Calculated properties

- OsLaI (#164), compare: mixture: PBE against the same mixture E(compound) − E(competing-phase mixture) in DFT-PBE 38 meV per atom